Within r2SCAN, YNi2GaSi (P4/nmm) is found to have a states at the Fermi level of 0.60 per eV per atom.